{"compound": "SrPb2F6", "space_group": "Immm", "method": "GGA-PBEsol", "formation energy [eV/atom]": -2.9}
{"compound": "Hf2Ta3VC6", "space_group": "#12", "method": "HSE06 hybrid DFT", "remark": "doubtful: it includes the strain energy of another functional's geometry", "formation energy [eV/atom]": -0.8}
{"compound": "Y3LuSi4", "space_group": "#8", "method": "optPBE-vdW", "formation energy [eV/atom]": -0.8}
{"compound": "Ca2Cu3O5", "space_group": "#65", "method": "WC", "formation energy [eV/atom]": -1.6}
{"compound": "Nb3V3CoRh", "space_group": "#146", "method": "HSE06 hybrid DFT", "formation energy [eV/atom]": -0.1}
{"compound": "Zr2TiC2", "space_group": "#12", "method": "HSE06 hybrid DFT", "remark": "doubtful: it includes the strain energy of another functional's geometry", "formation energy [eV/atom]": -0.9}
{"compound": "La2Au2Al", "space_group": "#127", "method": "GGA-PBEsol", "formation energy [eV/atom]": -0.7}
{"compound": "AlGaTe5", "space_group": "I-4", "method": "DFT-LDA", "formation energy [eV/atom]": -0.3}
{"compound": "Ca2AuAsO6", "space_group": "#12", "method": "LAK", "remark": "doubtful: it includes the strain energy of another functional's geometry", "formation energy [eV/atom]": -2.0}
{"compound": "Mg4NiAu2", "space_group": "R-3m", "method": "r2SCAN+rVV10", "formation energy [eV/atom]": -0.4}
{"compound": "Ag2Zn2Sn", "space_group": "#127", "method": "PET-OMat-S (machine-learned potential)", "formation energy [eV/atom]": 0.0}
{"compound": "LaRhAl2", "space_group": "#63", "method": "r2SCAN+SOC", "formation energy [eV/atom]": -0.8}
{"compound": "Pt4S5Te3", "space_group": "#6", "system": "sheet, 1 layer", "method": "rVV10", "formation energy [eV/atom]": -0.3}
{"compound": "Pt3ZnSb2", "space_group": "Cmcm", "method": "GGA-PBEsol", "formation energy [eV/atom]": -0.4}
{"compound": "Ca5LaN4", "space_group": "#12", "method": "HSE06 hybrid DFT", "remark": "doubtful: it includes the strain energy of another functional's geometry", "formation energy [eV/atom]": -0.8}
{"compound": "SrCaMgP2", "space_group": "#36", "method": "r2SCAN+rVV10", "remark": "doubtful: it includes the strain energy of another functional's geometry", "formation energy [eV/atom]": -1.3}
{"compound": "Cs4Cu2SbBi", "space_group": "Amm2", "method": "N12", "remark": "doubtful: it includes the strain energy of another functional's geometry", "formation energy [eV/atom]": -0.1}
{"compound": "BaPbSrCaTe4", "space_group": "#10", "method": "TPSS", "formation energy [eV/atom]": -1.4}
{"compound": "LaPtI", "space_group": "P-3m1", "system": "sheet, 1 layer", "method": "mBEEF", "remark": "doubtful: it includes the strain energy of another functional's geometry", "formation energy [eV/atom]": -1.5}
{"compound": "Pd2Au3In8", "space_group": "#65", "method": "N12", "formation energy [eV/atom]": -0.2}
{"compound": "Nb2Mo3", "space_group": "#123", "method": "MS1", "remark": "doubtful: it includes the strain energy of another functional's geometry", "formation energy [eV/atom]": -0.1}
{"compound": "trigonal Na3InCl6", "method": "SevenNet-l3i5 (machine-learned potential)", "formation energy [eV/atom]": -1.6}
{"compound": "Ta5Ru", "space_group": "#12", "method": "MACE-MPA-0 (machine-learned potential)", "formation energy [eV/atom]": -0.2}
{"compound": "SiSe2", "space_group": "P21/c", "method": "DFT-LDA", "remark": "doubtful: it includes the strain energy of another functional's geometry", "formation energy [eV/atom]": -0.4, "experiment": "SiSe2 (phase not stated): formation enthalpy = -177.6 kJ/mol (single crystal, 298.15 K, fluorine combustion calorimetry)"}